glassy InGaZnO4, O atom (neighbours Ga at 2.05 Å (which has 6 O), In at 2.11 Å (6 O), In at 2.15 Å (3 O), In at 2.25 Å (5 O); 2.14 Å from the defect) at an O vacancy (charge 0; the missing O was bonded to 3 In and 1 Ga; nearest metals In at 1.7 Å, In at 2.2 Å, Ga at 2.2 Å, In at 2.3 Å and Ga at 3.5 Å) / HSE06 ΔSCF on r2SCAN geometries (remark: not checked against measurements; a learned potential made the glass; it may ionize in a larger cell) / O 1s BE shift vs. mean O BE of the defect-free film: -0.49 eV